When the barium tantalum oxide BaTa6O16 (Amm2) is calculated with DFT-r2SCAN, the magnetization M is 0.00 μ_B/atom.
When the yttrium zirconium nitride YZrN2 (R-3m) is calculated with DFT-r2SCAN, the magnetization M is 0.00 μ_B/atom.
We ran DFT-r2SCAN on BaIn2C2 (P-3m1) and found that its magnetization M is 0.00 μ_B/atom.
When the hafnium cobalt phosphide Hf2Co12P7 (P-6) is calculated with DFT-r2SCAN, the magnetization M is 0.34 μ_B/atom.
When PrCrB4 (Pbam) is calculated with DFT-r2SCAN (remark: 4f moments left out), the magnetization M is 0.00 μ_B/atom.
When KCaAsO4 (Cmcm) is calculated with DFT-r2SCAN, the magnetization M is 0.00 μ_B/atom.
We ran DFT-r2SCAN on GeSiON2 (Cm) and found that its magnetization M is 0.00 μ_B/atom.
We ran DFT-r2SCAN on the nickel oxide Ni7O8 (Fm-3m) and found that its magnetization M is 0.00 μ_B/atom.
We ran DFT-r2SCAN on the cesium magnesium fluoride Cs3Mg2F7 (I4/mmm) and found that its magnetization M is 0.00 μ_B/atom.
When the lithium niobium oxide LiNb2O5 (Cmcm) is calculated with DFT-r2SCAN, the magnetization M is 0.00 μ_B/atom.
When CaPbF6 (Fm-3m) is calculated with DFT-r2SCAN, the magnetization M is 0.00 μ_B/atom.
When RhBO3 (R-3c) is calculated with DFT-r2SCAN, the magnetization M is 0.00 μ_B/atom.
When magnesium hafnate (R3c) is calculated with DFT-r2SCAN, the magnetization M is 0.00 μ_B/atom.
We ran r²SCAN+rVV10 on Ba2GeTe2Se2 (P2_1/m) and found that its magnetization M is 0.00 μ_B/atom.
We ran DFT-r2SCAN on the potassium aluminum oxide K3AlO3 (C2/m) and found that its magnetization M is 0.00 μ_B/atom.
We ran DFT-r2SCAN on TeO3 (R-3c) and found that its magnetization M is 0.00 μ_B/atom.